- C14H15FeNO2 (P21): r²SCAN+rVV10 electron effective mass 7.80 m_0
- LuMn2Ge2 (I4/mmm): r2SCAN meta-GGA imaginary part of the interband dielectric function at 3 eV 14, imaginary part of the interband dielectric function at 5 eV 9.4
- actinium indium gallium oxide (Ac3InGa5O14) (P321): r2SCAN meta-GGA density of states at the Fermi level with spin-orbit coupling 0.44 per eV per atom
- intermetallic PdPtAgZn (P4mm): r2SCAN meta-GGA Pd 4d electron count per atom (filled states) 9.6, DOS-weighted average of E − E_F over occupied Pd 4d states -2.48 eV, Pt 5d electron count per atom (filled states) 9.3, DOS-weighted average of E − E_F over occupied Pt 5d states -2.79 eV, Ag 4d electron count per atom (filled states) 9.8, DOS-weighted average of E − E_F over occupied Ag 4d states -4.29 eV